DFT results

Compound; Symmetry; Functional; Density of states within about 0.4 eV of the Fermi level [states/eV per atom]
Ir5Co; P2/m; WC; 1.175